{"formula": "Tl₂AgSbSe₄", "sg": "C2, no. 5", "xc": "r2SCAN+rVV10", "6s orbital population per Tl atom (occupied states)": 1.9, "normalized first moment of the occupied Tl 6s projected density of states about the VBM [eV]": -4.71, "6p orbital population per Tl atom (occupied states)": 1.0, "4d orbital population per Ag atom (occupied states)": 9.8, "normalized first moment of the occupied Ag 4d projected density of states about the VBM [eV]": -3.68, "5s orbital population per Sb atom (occupied states)": 1.5}
{"formula": "yttrium iridium boride Y₃IrB₇", "sg": "Cmcm, no. 63", "xc": "r2SCAN", "4d orbital population per Y atom (occupied states)": 2.1, "EF-referenced center of mass of the occupied Y 4d partial DOS [eV]": -3.46, "5d orbital population per Ir atom (occupied states)": 7.5, "EF-referenced center of mass of the occupied Ir 5d partial DOS [eV]": -4.80, "2p orbital population per B atom (occupied states)": 2.4, "EF-referenced center of mass of the occupied B 2p partial DOS [eV]": -4.56}
{"formula": "lithium calcium plutonium oxide LiCaPuO₅", "sg": "C2/c, no. 15", "xc": "r2SCAN+U", "6d orbital population per Pu atom (occupied states)": 1.7, "normalized first moment of the occupied Pu 6d projected density of states about the VBM [eV]": -3.50, "5f orbital population per Pu atom (occupied states)": 4.7, "normalized first moment of the occupied Pu 5f projected density of states about the VBM [eV]": -1.99, "2p orbital population per O atom (occupied states)": 4.6, "normalized first moment of the occupied O 2p projected density of states about the VBM [eV]": -2.25}
{"formula": "barium strontium gold arsenide BaSrAuAs", "sg": "F-43m, no. 216", "xc": "r2SCAN+rVV10", "4p orbital population per As atom (occupied states)": 4.8, "normalized first moment of the occupied As 4p projected density of states about the VBM [eV]": -1.24}
{"formula": "W₂Rh₃Pt₃ intermetallic", "sg": "Pm, no. 6", "xc": "r2SCAN", "5d orbital population per W atom (occupied states)": 4.7, "EF-referenced center of mass of the occupied W 5d partial DOS [eV]": -3.80, "4d orbital population per Rh atom (occupied states)": 8.2, "EF-referenced center of mass of the occupied Rh 4d partial DOS [eV]": -3.30, "5d orbital population per Pt atom (occupied states)": 8.8, "EF-referenced center of mass of the occupied Pt 5d partial DOS [eV]": -4.44}
{"formula": "copper platinum tin sulfide CuPtSnS₄", "sg": "Imma, no. 74", "xc": "r2SCAN", "5p orbital population per Sn atom (occupied states)": 1.9, "3p orbital population per S atom (occupied states)": 4.6, "EF-referenced center of mass of the occupied S 3p partial DOS [eV]": -4.76}
{"formula": "WNi2Zn", "sg": "P4/mmm", "xc": "r2SCAN", "5d orbital population per W atom (occupied states)": 5.1, "EF-referenced center of mass of the occupied W 5d partial DOS [eV]": -3.25, "3d orbital population per Ni atom (occupied states)": 8.9, "EF-referenced center of mass of the occupied Ni 3d partial DOS [eV]": -2.22, "3d orbital population per Zn atom (occupied states)": 10, "EF-referenced center of mass of the occupied Zn 3d partial DOS [eV]": -7.58}
{"formula": "Ta7Cu10Ga34", "sg": "Cmmm", "xc": "r2SCAN", "5d orbital population per Ta atom (occupied states)": 4.4, "EF-referenced center of mass of the occupied Ta 5d partial DOS [eV]": -2.66, "3d orbital population per Cu atom (occupied states)": 9.7, "EF-referenced center of mass of the occupied Cu 3d partial DOS [eV]": -3.58, "4s orbital population per Ga atom (occupied states)": 1.1, "EF-referenced center of mass of the occupied Ga 4s partial DOS [eV]": -6.88}
{"formula": "Y7AlS5", "sg": "Cmcm", "xc": "r2SCAN", "4d orbital population per Y atom (occupied states)": 2.1, "3p orbital population per Al atom (occupied states)": 2.5, "EF-referenced center of mass of the occupied Al 3p partial DOS [eV]": -1.58, "3p orbital population per S atom (occupied states)": 4.6, "EF-referenced center of mass of the occupied S 3p partial DOS [eV]": -5.39}
{"formula": "CeRh6Ge4", "sg": "P-6m2", "xc": "r2SCAN", "5d orbital population per Ce atom (occupied states)": 2.2, "EF-referenced center of mass of the occupied Ce 5d partial DOS [eV]": -2.98, "4f orbital population per Ce atom (occupied states)": 1.1, "EF-referenced center of mass of the occupied Ce 4f partial DOS [eV]": -0.53, "4d orbital population per Rh atom (occupied states)": 8.4, "EF-referenced center of mass of the occupied Rh 4d partial DOS [eV]": -2.70}
{"formula": "calcium nickel gallium boride Ca₃Ni₆GaB₂", "sg": "R-3m, no. 166", "xc": "r2SCAN", "2p orbital population per B atom (occupied states)": 2.9, "EF-referenced center of mass of the occupied B 2p partial DOS [eV]": -4.26}
{"formula": "potassium lithium neptunium selenide K₂Li₂NpSe₄", "sg": "C2/m, no. 12", "xc": "r2SCAN+rVV10", "3p orbital population per K atom (occupied states)": 6.0, "normalized first moment of the occupied K 3p projected density of states about the VBM [eV]": -13.40, "6d orbital population per Np atom (occupied states)": 2.3, "5f orbital population per Np atom (occupied states)": 3.9, "normalized first moment of the occupied Np 5f projected density of states about the VBM [eV]": -0.70, "4p orbital population per Se atom (occupied states)": 4.9}
{"formula": "potassium uranium niobium oxide K₄U₃NbO₁₂", "sg": "Im-3m, no. 229", "xc": "r2SCAN+U", "3p orbital population per K atom (occupied states)": 6.0, "normalized first moment of the occupied K 3p projected density of states about the VBM [eV]": -12.62, "6d orbital population per U atom (occupied states)": 1.6, "normalized first moment of the occupied U 6d projected density of states about the VBM [eV]": -3.88, "5f orbital population per U atom (occupied states)": 2.6, "normalized first moment of the occupied U 5f projected density of states about the VBM [eV]": -1.56}
{"formula": "La₅Sc₄Sn₄ intermetallic", "sg": "I4/m, no. 87", "xc": "r2SCAN", "5d orbital population per La atom (occupied states)": 2.1, "EF-referenced center of mass of the occupied La 5d partial DOS [eV]": -1.43, "4f orbital population per La atom (occupied states)": 0.1, "EF-referenced center of mass of the occupied La 4f partial DOS [eV]": -1.12, "3d orbital population per Sc atom (occupied states)": 1.7, "EF-referenced center of mass of the occupied Sc 3d partial DOS [eV]": -1.03}
{"formula": "nickel gallium boride Ni₁₀GaB₃", "sg": "Fm-3m, no. 225", "xc": "r2SCAN", "2p orbital population per B atom (occupied states)": 2.8, "EF-referenced center of mass of the occupied B 2p partial DOS [eV]": -4.61}
{"formula": "tantalum ruthenium arsenide TaRuAs", "sg": "P-6m2, no. 187", "xc": "r2SCAN", "4p orbital population per As atom (occupied states)": 3.4, "EF-referenced center of mass of the occupied As 4p partial DOS [eV]": -5.32}
{"formula": "Pd₅Ag₂Zn intermetallic", "sg": "I4/mmm, no. 139", "xc": "r2SCAN", "4d orbital population per Pd atom (occupied states)": 9.4, "EF-referenced center of mass of the occupied Pd 4d partial DOS [eV]": -2.31, "4d orbital population per Ag atom (occupied states)": 9.8, "EF-referenced center of mass of the occupied Ag 4d partial DOS [eV]": -4.45, "3d orbital population per Zn atom (occupied states)": 10, "EF-referenced center of mass of the occupied Zn 3d partial DOS [eV]": -7.08}
{"formula": "KPuV2O8", "sg": "C2/m", "xc": "r2SCAN+U", "3p orbital population per K atom (occupied states)": 6.0, "normalized first moment of the occupied K 3p projected density of states about the VBM [eV]": -11.04, "6d orbital population per Pu atom (occupied states)": 1.5, "normalized first moment of the occupied Pu 6d projected density of states about the VBM [eV]": -3.35, "5f orbital population per Pu atom (occupied states)": 4.6, "normalized first moment of the occupied Pu 5f projected density of states about the VBM [eV]": -1.92}
{"formula": "Hf₃Zr₃In₂ intermetallic", "sg": "Pmmm, no. 47", "xc": "r2SCAN", "5p orbital population per In atom (occupied states)": 2.5, "EF-referenced center of mass of the occupied In 5p partial DOS [eV]": -2.53}
{"formula": "InSnO₂F", "sg": "P4mm, no. 99", "xc": "r2SCAN+rVV10", "5p orbital population per Sn atom (occupied states)": 1.1, "normalized first moment of the occupied Sn 5p projected density of states about the VBM [eV]": -2.80, "2p orbital population per O atom (occupied states)": 4.9, "normalized first moment of the occupied O 2p projected density of states about the VBM [eV]": -3.32, "2p orbital population per F atom (occupied states)": 5.6, "normalized first moment of the occupied F 2p projected density of states about the VBM [eV]": -4.43}
{"formula": "C30H28N2NiS4", "sg": "P-1", "xc": "r2SCAN+rVV10", "2p orbital population per N atom (occupied states)": 2.9, "normalized first moment of the occupied N 2p projected density of states about the VBM [eV]": -6.22, "1s orbital population per H atom (occupied states)": 0.7, "normalized first moment of the occupied H 1s projected density of states about the VBM [eV]": -6.54, "3d orbital population per Ni atom (occupied states)": 8.8, "normalized first moment of the occupied Ni 3d projected density of states about the VBM [eV]": -1.01}
{"formula": "mercury bromide Hg₄Br", "sg": "C2/m, no. 12", "xc": "r2SCAN+rVV10", "5d orbital population per Hg atom (occupied states)": 10, "EF-referenced center of mass of the occupied Hg 5d partial DOS [eV]": -6.99, "4p orbital population per Br atom (occupied states)": 5.7, "EF-referenced center of mass of the occupied Br 4p partial DOS [eV]": -3.15}
{"formula": "RhIrPt₁₄ intermetallic", "sg": "Amm2, no. 38", "xc": "r2SCAN", "4d orbital population per Rh atom (occupied states)": 8.1, "EF-referenced center of mass of the occupied Rh 4d partial DOS [eV]": -2.84, "5d orbital population per Ir atom (occupied states)": 7.8, "EF-referenced center of mass of the occupied Ir 5d partial DOS [eV]": -3.30, "5d orbital population per Pt atom (occupied states)": 8.9, "EF-referenced center of mass of the occupied Pt 5d partial DOS [eV]": -3.50}
{"formula": "C₂₀H₁₄N₂O₈", "sg": "P-1, no. 2", "xc": "r2SCAN+rVV10", "2p orbital population per C atom (occupied states)": 2.5, "normalized first moment of the occupied C 2p projected density of states about the VBM [eV]": -5.93, "1s orbital population per H atom (occupied states)": 0.6, "normalized first moment of the occupied H 1s projected density of states about the VBM [eV]": -7.23, "2p orbital population per O atom (occupied states)": 4.7, "normalized first moment of the occupied O 2p projected density of states about the VBM [eV]": -4.55}